DFT results

When Ga on Zr's site next to a vacancy of O in monoclinic ZrO2 in P21/c (charge -1, on the O site with 3 Zr at 2.05 to 2.16 Å, atom: Ga with 3 O at 1.95 to 2.38 Å, part of the defect) is calculated with r2SCAN ΔSCF (remark: such values missed their lab check, which had only other elements), the Ga 2p core-level binding energy shift relative to substitutional Ga on the Zr site in charge state -1 is -0.30 eV, the initial-state Ga 2p binding-energy shift with respect to the Ga_Zr defect with charge -1 is 0.08 eV and the final-state relaxation contribution to the Ga 2p BE shift (reference: Ga on the Zr sublattice at charge -1) is -0.38 eV.

When a Ga atom (neighbours O at 1.81, 1.84, 1.86 and 1.86 Å; nearest metal In at 3.04 Å) in amorphous In-Ga-Zn oxide (In:Ga:Zn = 4:2:3) (defect-free, quenched sample 2) is calculated with HSE06 ΔSCF on r2SCAN geometries (remark: not checked against measurements; a learned potential made the glass), the gallium 2p core-level binding energy minus its mean value in the film without defects is 0.05 eV.

We ran HSE06 ΔSCF on r2SCAN geometries on a Ga atom (with a share of the trapped electrons; neighbours O at 1.89, 1.90 and 1.96 Å; nearest metal Zn at 2.52 Å; 1.57 Å from the defect) at an O vacancy (charge 0; the missing O was bonded to 1 Ga and 2 Zn; nearest metals Ga at 1.6 Å, Zn at 1.7 Å, Zn at 2.4 Å, Zn at 2.8 Å and Zn at 2.8 Å) in amorphous gallium zinc oxide with an atomic Ga:Zn ratio of 1:5 (remark: not checked against measurements; a learned potential made the glass) and found that its gallium 2p core-level binding energy minus its mean value in the film without defects is -0.90 eV.

When a metal with a share of the trapped electrons at interstitial H (charge -1; with two electrons trapped on metals) in non-crystalline InGaZnO$_{4}$ formed by cooling at 270 kelvin per picosecond is calculated with HSE06 ΔSCF on r2SCAN geometries (remark: not checked against measurements; a learned potential made the glass; without the cell's charged background, about 0.2 eV higher per unit of positive charge; some sites include a lasting rearrangement of the glass; most sites are probably less stable than at charge +1), the mean Ga 2p core-level binding-energy shift over 8 Ga sites (relative to the Ga mean in the defect-free film) is -0.35 eV, the Ga 2p binding energy minus its mean value in the defect-free film (minimum over 8 Ga sites) is -0.77 eV and the Ga 2p BE shift vs. the defect-free film's Ga mean (highest of 8 sites occupied by Ga) is 0.05 eV.

When a Ga atom (bonded to 4 P at 2.39 Å; 7.8 Å into the In0.5Ga0.5P from the interface) in a stack of pseudomorphic In0.5Ga0.5P on GaAs(001) is calculated with HSE06 ΔSCF (remark: atoms' shifts narrowly missed their lab check; one small model of the interface; the alloy is an ordered stand-in; includes this model's interface dipole), the Ga 2p XPS peak shift toward higher binding energy from the average position inside the GaAs is 0.18 eV.

We ran LAK ΔSCF on r2SCAN geometries on a Ga atom (with a share of the trapped electrons; neighbours O at 1.94 and 1.94 Å; H at 1.76 Å; nearest metal In at 2.77 Å; 1.76 Å from the defect) at an O vacancy holding one H (charge -1; as H on metal; the missing O was bonded to 3 In and 1 Ga; nearest metals In at 2.1 Å, Ga at 2.2 Å, In at 2.5 Å, In at 2.7 Å and In at 3.7 Å) in amorphous indium gallium oxide with an atomic In:Ga ratio of 3:1 (remark: not checked against measurements; a learned potential made the glass; it may ionize in a larger cell; metals trap two of the electrons, and in HSE06 such forms are almost never as stable as charge +1; without the cell's charged background, about 0.2 eV higher per unit of positive charge) and found that its gallium 2p core-level binding energy minus its mean value in the film without defects is -0.66 eV.

We ran LAK ΔSCF on r2SCAN geometries on a Ga atom (with a share of the trapped electrons; neighbours O at 1.89, 1.97 and 2.01 Å; nearest metal Zn at 2.45 Å; 1.55 Å from the defect) at an O vacancy (charge 0; the missing O was bonded to 1 Ga and 3 Zn; nearest metals Zn at 1.5 Å, Ga at 1.6 Å, Zn at 2.2 Å, Zn at 2.6 Å and Zn at 2.8 Å) in a-In–Ga–Zn–O with cation ratio In:Ga:Zn = 1:1:4 (remark: not checked against measurements; a learned potential made the glass; includes a lasting rearrangement of the glass) and found that its gallium 2p core-level binding energy minus its mean value in the film without defects is -0.24 eV.

We ran r2SCAN ΔSCF on a Ga atom (with a share of the trapped electrons; neighbours O at 1.83, 1.85 and 1.87 Å; nearest metal Ga at 2.56 Å; 1.56 Å from the defect) at an O vacancy (charge 0; the missing O was bonded to 1 In and 2 Ga; nearest metals Ga at 1.5 Å, Ga at 1.6 Å, In at 2.3 Å, Zn at 3.1 Å and Ga at 3.4 Å) in a-In–Ga–Zn–O with cation ratio In:Ga:Zn = 1:1:2 (remark: not checked against measurements; a learned potential made the glass) and found that its gallium 2p core-level binding energy minus its mean value in the film without defects is -0.36 eV.

We ran HSE06 ΔSCF on r2SCAN geometries on a $\mathrm{P_{O}}$ center in β-Ga$_{2}$O$_{3}$ (charge -1, on the O site with 3 Ga at 1.84 to 1.94 Å, atom: Ga with 3 O at 1.85 to 1.88 Å and 1 P at 2.19 Å, 2.2 Å from the defect) (remark: such values missed their lab check, which had only other elements) and found that its gallium 2p core-electron binding energy minus its value at the same site in the defect-free lattice is -0.78 eV and its Ga 2p core-level shift with respect to the site-averaged pristine bulk value is -0.74 eV.

We ran HSE06 ΔSCF on r2SCAN geometries on a Ga atom (with a share of the trapped electrons; neighbours O at 1.89, 1.91 and 1.94 Å; nearest metal Zn at 2.70 Å; 1.74 Å from the defect) at an O vacancy (charge 0; the missing O was bonded to 2 In, 1 Ga and 1 Zn; nearest metals Zn at 1.7 Å, Ga at 1.7 Å, In at 2.6 Å, In at 3.0 Å and In at 3.7 Å) in a-In–Ga–Zn–O with cation ratio In:Ga:Zn = 3:2:1 (remark: not checked against measurements; a learned potential made the glass) and found that its gallium 2p core-level binding energy minus its mean value in the film without defects is -0.78 eV.

We ran PBEsol ΔSCF on HSE06 geometries on a Ga atom (bonded to 4 O at 1.83 to 1.88 Å; 3.0 Å into the amorphous InGaZn4O7 from the interface) in a stack of all-amorphous Al$_{2}$O$_{3}$-on-InGaZn$_{4}$O$_{7}$ stack (remark: atoms' shifts narrowly missed their lab check; one small model of the interface) and found that its ΔE$_{B}$(Ga 2p) referenced to the average line position inside the a-InGaZn$_{4}$O$_{7}$ layer is 0.13 eV, its initial-state (IS) term of the Ga 2p core-level shift (CLS) with the mean line inside the amorphous InGaZn$_{4}$O$_{7}$ taken as zero is 0.13 eV and its core-hole screening contribution to the Ga 2p shift with respect to the average line in the interior of the amorphous InGaZn$_{4}$O$_{7}$ is 0.00 eV.

We ran r2SCAN ΔSCF on HSE06 geometries on a Ga atom (bonded to 3 N at 1.93 to 1.94 Å; 2.0 Å from the defect's centre; 5.9 Å into the GaN from the interface at the Ga face (0001) of GaN) at an N vacancy (charge +1; 5.9 Å into the GaN from the interface at the N face (000-1) of GaN) in a stack of SiO$_{2}$/GaN system (polar GaN orientations) (remark: atoms' shifts narrowly missed their lab check; one small model of the interface) and found that its Ga 2p core-level shift (CLS) from the mean binding energy inside the GaN in the absence of the defect is 0.59 eV.

When a Ga atom (with a share of the trapped electrons; neighbours O at 1.89, 1.98 and 2.05 Å; nearest metal Ga at 2.48 Å; 1.66 Å from the defect) at an O vacancy holding one H (charge -1; as H on metal; the missing O was bonded to 3 Ga; nearest metals Ga at 1.5 Å, Ga at 1.7 Å, Ga at 2.1 Å, Ga at 3.2 Å and Ga at 3.4 Å) in amorphous gallium zinc oxide with an atomic Ga:Zn ratio of 5:1 is calculated with HSE06 ΔSCF on r2SCAN geometries (remark: not checked against measurements; a learned potential made the glass; metals trap two of the electrons, and in HSE06 such forms are almost never as stable as charge +1; without the cell's charged background, about 0.2 eV higher per unit of positive charge), the gallium 2p core-level binding energy minus its mean value in the film without defects is -0.72 eV.

When a Ga atom (with a share of the trapped electrons; neighbours O at 1.89, 1.90 and 1.96 Å; nearest metal Ga at 2.49 Å; 2.37 Å from the defect) at interstitial H (charge -1; as a hydroxyl; nearest metals Zn at 2.3 Å, Ga at 2.4 Å, Ga at 2.4 Å, In at 2.8 Å and In at 3.2 Å) in amorphous In-Ga-Zn oxide (In:Ga:Zn = 1:3:2) is calculated with LAK ΔSCF on r2SCAN geometries (remark: not checked against measurements; a learned potential made the glass; metals trap two of the electrons, and in HSE06 such forms are almost never as stable as charge +1; includes a lasting rearrangement of the glass; without the cell's charged background, about 0.2 eV higher per unit of positive charge), the gallium 2p core-level binding energy minus its mean value in the film without defects is 0.05 eV.

When a Ga atom (neighbours O at 1.84, 1.91, 2.07 and 2.15 Å; H at 1.68 Å; nearest metal Zn at 2.94 Å; 1.68 Å from the defect) at an O vacancy holding one H (charge -1; as H on metal; the missing O was bonded to 1 In, 1 Ga and 1 Zn; nearest metals Ga at 1.9 Å, Zn at 1.9 Å, In at 2.2 Å, In at 3.5 Å and Ga at 3.5 Å) in amorphous In-Ga-Zn oxide (In:Ga:Zn = 2:1:2) is calculated with LAK ΔSCF on r2SCAN geometries (remark: not checked against measurements; a learned potential made the glass; it may ionize in a larger cell; metals trap two of the electrons, and in HSE06 such forms are almost never as stable as charge +1; without the cell's charged background, about 0.2 eV higher per unit of positive charge), the gallium 2p core-level binding energy minus its mean value in the film without defects is 0.26 eV.

We ran HSE06 ΔSCF on r2SCAN geometries on a Ga atom (neighbours O at 1.87, 1.87 and 1.89 Å; H at 1.54 Å; nearest metal In at 3.00 Å; 1.54 Å from the defect) at interstitial H (charge -1; as H on metal; nearest metals Ga at 1.5 Å, In at 2.3 Å, In at 2.9 Å, In at 3.1 Å and In at 3.3 Å) in amorphous In-Ga-Zn oxide (In:Ga:Zn = 2:1:1) (remark: not checked against measurements; a learned potential made the glass; usually not the lowest form at this charge; includes a lasting rearrangement of the glass; without the cell's charged background, about 0.2 eV higher per unit of positive charge) and found that its gallium 2p core-level binding energy minus its mean value in the film without defects is 0.26 eV.

When a Ga atom (neighbours O at 1.88, 1.88, 1.93 and 1.97 Å; H at 1.69 Å; nearest metal Ga at 2.79 Å; 1.69 Å from the defect) at interstitial H (charge -1; as H on metal; nearest metals Ga at 1.7 Å, Ga at 1.8 Å, Ga at 2.3 Å, Ga at 2.8 Å and In at 3.3 Å) in amorphous indium gallium oxide with an atomic In:Ga ratio of 1:5 is calculated with LAK ΔSCF on r2SCAN geometries (remark: not checked against measurements; a learned potential made the glass; usually not the lowest form at this charge; without the cell's charged background, about 0.2 eV higher per unit of positive charge), the gallium 2p core-level binding energy minus its mean value in the film without defects is -0.44 eV.

When a Ga atom (bonded to 4 As at 2.47 to 2.59 Å; 2.6 Å into the In0.5Ga0.5As from the interface) in a stack of Al$_{2}$O$_{3}$/As-terminated In$_{0.5}$Ga$_{0.5}$As(001) is calculated with PBEsol ΔSCF on HSE06 geometries (remark: atoms' shifts narrowly missed their lab check; one small model of the interface; the alloy is an ordered stand-in), the Ga 2p XPS peak shift toward higher binding energy from the average position inside the In$_{0.5}$Ga$_{0.5}$As is 0.02 eV, the initial-state Ga 2p binding-energy shift with respect to the average line position in the In$_{0.5}$Ga$_{0.5}$As interior is -0.01 eV and the final-state term of ΔE$_{B}$(Ga 2p) relative to the mean line in the In$_{0.5}$Ga$_{0.5}$As interior is 0.03 eV.

We ran HSE06 ΔSCF on r2SCAN geometries on a Ga atom (neighbours O at 1.87, 1.90, 1.91, 1.93 and 2.29 Å; nearest metal Ga at 3.10 Å; 3.94 Å from the defect) at an O vacancy (charge +2; the missing O was bonded to 1 In and 2 Ga; nearest metals In at 2.1 Å, Ga at 2.2 Å, Ga at 2.3 Å, Ga at 2.7 Å and Ga at 3.2 Å) in amorphous In-Ga oxide (In:Ga = 1:1) (remark: not checked against measurements; a learned potential made the glass; includes a lasting rearrangement of the glass; without the cell's charged background, about 0.2 eV higher per unit of positive charge) and found that its gallium 2p core-level binding energy minus its mean value in the film without defects is -0.05 eV.

When a Ga atom (neighbours O at 1.84, 1.90 and 1.91 Å; H at 1.53 Å; nearest metal Ga at 2.87 Å; 1.53 Å from the defect) at an O vacancy holding one H (charge -1; as H on metal; the missing O was bonded to 1 In, 2 Ga and 1 Zn; nearest metals Zn at 1.5 Å, Ga at 1.8 Å, Ga at 2.1 Å, Zn at 2.6 Å and In at 3.6 Å) in a-In–Ga–Zn–O with cation ratio In:Ga:Zn = 2:3:1 is calculated with LAK ΔSCF on r2SCAN geometries (remark: not checked against measurements; a learned potential made the glass; metals trap two of the electrons, and in HSE06 such forms are almost never as stable as charge +1; without the cell's charged background, about 0.2 eV higher per unit of positive charge), the gallium 2p core-level binding energy minus its mean value in the film without defects is -0.01 eV.

We ran r2SCAN ΔSCF on HSE06 geometries on a Ga atom (bonded to 3 O at 1.82 to 1.94 Å and 1 In at 2.59 Å; 1.5 Å from the defect's centre; 2.4 Å into the amorphous InGaZnO4 from the interface) at an O vacancy (charge 0; 1.3 Å into the amorphous InGaZnO4 from the interface) in a stack of all-amorphous SiO$_{2}$-on-InGaZnO$_{4}$ stack (remark: atoms' shifts narrowly missed their lab check; one small model of the interface; includes a wider rearrangement of the stack) and found that its Ga 2p core-electron binding energy shift (ΔCEBE), zeroed at the interior average of the amorphous InGaZnO$_{4}$ film without the defect is -0.93 eV.

We ran PBEsol ΔSCF on r2SCAN geometries on a $\mathrm{Ga_{As}}$ center in cubic GaAs (charge -2, atom: Ga with 4 Ga at 2.36 Å, part of the defect) (remark: such values missed their lab check, which had only other elements; one k-point can split like atoms by about 0.3 eV) and found that its Ga 2p BE shift vs. pristine crystal is -2.00 eV.

When a Ga atom (bonded to 1 H at 1.84 Å and 4 N at 1.98 to 2.04 Å; bonded to the added H; 4.2 Å into the Al0.25Ga0.75N from the interface at the Ga face (0001) of GaN) (the lower in binding energy of 2 such) at interstitial H (charge -1; 4.8 Å into the Al0.25Ga0.75N from the interface at the Ga face (0001) of GaN) in a stack of pseudomorphic Al$_{0.25}$Ga$_{0.75}$N/GaN(0001) is calculated with PBEsol ΔSCF on HSE06 geometries (remark: atoms' shifts narrowly missed their lab check; one small model of the interface; the alloy is an ordered stand-in), the ΔBE (Ga 2p, same atom, with defect minus without) is -0.68 eV, the initial-state Ga 2p binding energy shift relative to the same atom in the defect-free structure is -0.69 eV and the final-state (screening) contribution to the Ga 2p binding energy shift relative to the same atom in the defect-free structure is 0.01 eV.

When a Ga atom (bonded to 2 N at 1.84 to 1.85 Å and 1 O at 1.92 Å; 1.9 Å from the defect's centre; 1.5 Å into the Al0.25Ga0.75N from the interface at the Ga face (0001) of Al0.25Ga0.75N) at an N vacancy (charge +3; 1.5 Å into the Al0.25Ga0.75N from the interface at the Ga face (0001) of Al0.25Ga0.75N) in a stack of (0001) Al$_{0.25}$Ga$_{0.75}$N capped with Al$_{2}$O$_{3}$ is calculated with HSE06 ΔSCF (remark: atoms' shifts narrowly missed their lab check; one small model of the interface; the glass has partly ordered; includes a wider rearrangement of the stack; atoms move off their sites; not converged with the cell's size), the ΔBE (Ga 2p, same atom, with defect minus without) is 1.97 eV.

We ran HSE06 ΔSCF on r2SCAN geometries on a Ga atom (with a share of the trapped electrons; neighbours O at 1.88, 1.88 and 1.91 Å; nearest metal Ga at 2.53 Å; 1.62 Å from the defect) at an O vacancy (charge 0; the missing O was bonded to 1 In, 2 Ga and 1 Zn; nearest metals Ga at 1.6 Å, Ga at 1.7 Å, Zn at 1.8 Å, In at 2.8 Å and Ga at 3.2 Å) in a-In–Ga–Zn–O with cation ratio In:Ga:Zn = 1:3:6 (remark: not checked against measurements; a learned potential made the glass) and found that its gallium 2p core-level binding energy minus its mean value in the film without defects is 0.14 eV.

When the $\mathrm{Va_{N}}$–$\mathrm{H_{i}}$ center in alpha-GaN (charge 0, atom: Ga with 3 N at 1.97 to 2.06 Å and 1 Ga at 2.70 Å, 1.8 Å from the defect) is calculated with PBEsol ΔSCF on r2SCAN geometries (remark: such values missed their lab check, which had only other elements), the Ga 2p BE shift vs. pristine crystal is -0.36 eV.

When a Ga atom (neighbours O at 1.88, 1.88, 1.88 and 1.89 Å; nearest metal Ga at 3.12 Å) in amorphous gallium zinc oxide with an atomic Ga:Zn ratio of 1:1 (sample 1, generated by quenching, no defect introduced) is calculated with r2SCAN ΔSCF (remark: not checked against measurements; a learned potential made the glass), the gallium 2p core-level binding energy minus its mean value in the film without defects is 0.30 eV.

We ran HSE06 ΔSCF on r2SCAN geometries on a metal with a share of the trapped electrons at an O vacancy (charge 0) in a-In–Ga–Zn–O with cation ratio In:Ga:Zn = 3:1:1 (remark: not checked against measurements; a learned potential made the glass; some sites may ionize in a larger cell) and found that its mean Ga 2p core-level binding-energy shift over 6 Ga sites (relative to the Ga mean in the defect-free film) is -0.22 eV, its Ga 2p binding energy minus its mean value in the defect-free film (minimum over 6 Ga sites) is -0.51 eV, its Ga 2p BE shift vs. the defect-free film's Ga mean (highest of 6 sites occupied by Ga) is 0.39 eV and its 1σ spread of the Ga 2p core-level binding-energy shift over 6 sites where that atom is Ga is 0.36 eV.

We ran r2SCAN ΔSCF on a Ga atom (neighbours O at 1.87, 1.97, 2.03 and 2.10 Å; H at 1.55 Å; nearest metal Ga at 2.78 Å; 1.55 Å from the defect) at interstitial H (charge -1; as H on metal; nearest metals Ga at 1.5 Å, Ga at 2.2 Å, Ga at 2.8 Å, Ga at 3.1 Å and Ga at 3.7 Å) in amorphous indium gallium oxide with an atomic In:Ga ratio of 1:2 (remark: not checked against measurements; a learned potential made the glass; usually not the lowest form at this charge; includes a lasting rearrangement of the glass; without the cell's charged background, about 0.2 eV higher per unit of positive charge) and found that its gallium 2p core-level binding energy minus its mean value in the film without defects is -0.53 eV.

We ran r2SCAN ΔSCF on a Ga atom (with a share of the trapped electrons; neighbours O at 1.85, 1.88 and 2.08 Å; nearest metal In at 2.65 Å; 3.49 Å from the defect) at interstitial H (charge -1; as a hydroxyl; nearest metals Ga at 2.4 Å, In at 2.4 Å, Ga at 2.6 Å, Ga at 2.7 Å and Ga at 3.3 Å) in a-In–Ga–Zn–O with cation ratio In:Ga:Zn = 1:4:1 (remark: not checked against measurements; a learned potential made the glass; metals trap two of the electrons, and in HSE06 such forms are almost never as stable as charge +1; includes a lasting rearrangement of the glass; without the cell's charged background, about 0.2 eV higher per unit of positive charge) and found that its gallium 2p core-level binding energy minus its mean value in the film without defects is -0.71 eV.

When a Ga atom (with a share of the trapped electrons; neighbours O at 1.90, 1.96 and 2.08 Å; nearest metal Zn at 2.38 Å; 4.02 Å from the defect) at an O vacancy holding one H (charge -1; as H on metal; the missing O was bonded to 1 In, 2 Ga and 1 Zn; nearest metals Zn at 1.8 Å, In at 2.2 Å, Ga at 2.4 Å, Ga at 3.1 Å and Zn at 3.4 Å) in a-In–Ga–Zn–O with cation ratio In:Ga:Zn = 1:2:1 is calculated with LAK ΔSCF on r2SCAN geometries (remark: not checked against measurements; a learned potential made the glass; it may ionize in a larger cell; metals trap two of the electrons, and in HSE06 such forms are almost never as stable as charge +1; without the cell's charged background, about 0.2 eV higher per unit of positive charge), the gallium 2p core-level binding energy minus its mean value in the film without defects is -0.58 eV.

When a Ga atom (bonded to 4 O at 1.76 to 1.92 Å; 5.9 Å from the defect's centre; 2.2 Å into the amorphous InGaZnO4 from the interface) at C on O's site with added H (charge +4; spin moment 1 μB; 0.4 Å into the amorphous InGaZnO4 from the interface) in a stack of all-amorphous Al$_{2}$O$_{3}$-on-InGaZnO$_{4}$ stack is calculated with r2SCAN ΔSCF on HSE06 geometries (remark: atoms' shifts narrowly missed their lab check; one small model of the interface; the mean of any spin-split line; includes a wider rearrangement of the stack; atoms move off their sites; a lower structure may be missing), the Ga 2p core-electron binding energy shift (ΔCEBE), zeroed at the interior average of the amorphous InGaZnO$_{4}$ film without the defect is 0.23 eV.